At the HSE06 ΔSCF on r2SCAN+rVV10 geometries level, a surface O atom (bonded to 3 Hf; 3.2 Å below the adsorbate-free surface's top heavy atom) beside intact adsorbed SiH(NMe2)3 on fluorinated monoclinic HfO2(-111) surface (18.3 F/nm²) (coverage 0.76 × 10¹⁴ cm⁻²) (remark: its lab check passed, but had no case like this; the surface is metastable, as it has a lower form; a bond of the surface opens) shows an O 1s binding energy (referenced to the vacuum level of the adsorbate-free surface, calibrated to one measured line) of 537.58 eV and an O 1s BE shift from the substrate signal of -0.37 eV.